According to HSE, Ti on In's site near the interface of amorphous HfO2 on amorphous In2O3 (3.0 Å into the amorphous In2O3 from interface 1) (remark: one site in one model; a metastable level; the glass itself may hold the carrier; this method missed its lab check) has a thermodynamic transition level ε(+3/+2) relative to the valence band maximum of amorphous In₂O₃ of 1.94 eV and a thermodynamic transition level ε(+2/+1) relative to the valence band maximum of amorphous In₂O₃ of 0.92 eV.